DFT results

Q: What does DFT-r2SCAN give for CeCuInS3 (Cmcm)?
A: The volume is 23.9 A^3/atom.

Task: estimate the DFT-r2SCAN result for La6Zn5 (Immm).
Answer: volume 28.1 A^3/atom

Q: What does DFT-r2SCAN give for LaRh2Bi (R-3m)?
A: The volume is 22.4 A^3/atom.

Q: What does DFT-r2SCAN give for CeCd2 (P6/mmm)?
A: The volume is 25.5 A^3/atom.

Task: estimate the DFT-r2SCAN result for LaPdGa (P-62m).
Answer: volume 21.7 A^3/atom

Task: estimate the DFT-r2SCAN result for Hf2CuGa3 (Cm).
Answer: volume 16.4 A^3/atom

Q: What does r²SCAN+rVV10 give for Cs2AgGdBr6 (Fm-3m)?
A: The volume is 35.2 A^3/atom.

Task: estimate the DFT-r2SCAN result for PrRu2Al10 (Cmcm).
Answer: volume 16.4 A^3/atom

Task: estimate the DFT-r2SCAN result for Zr5Co19P12 (P-62m).
Answer: volume 11.9 A^3/atom

Q: What does DFT-r2SCAN give for Ba2Pd6SiP (R-3m)?
A: The volume is 20.6 A^3/atom.

Task: estimate the r²SCAN+rVV10 result for C18H12Cl2N2O (P-1).
Answer: volume 10.6 A^3/atom

Q: What does r²SCAN+rVV10 give for CsLi2BiI6 (R-3)?
A: The volume is 44.6 A^3/atom.

Task: estimate the r²SCAN+rVV10 result for AgBiPtTe3 (Pnma).
Answer: volume 27.2 A^3/atom

Q: What does DFT-r2SCAN give for YNiCuSn (F-43m)?
A: The volume is 17.2 A^3/atom.

Task: estimate the DFT-r2SCAN result for Ca3Ni2 (Cmmm).
Answer: volume 25.5 A^3/atom

Q: What does r²SCAN+U give for trirutile LiNiFeF6 (P42nm)?
A: The volume is 10.9 A^3/atom.